Calculated properties

LaZnSi (lanthanum zinc silicide) in No. 194, neutral La monovacancy, 24-atom cell | r2SCAN | average outward displacement of the defect's nearest neighbors 0.018 Å | maximum host-atom displacement 0.098 Å